fluorite-type PtSn$_{2}$ was studied in MACE-MPA-0 (machine-learned potential), where its bulk modulus K equals 84 GPa.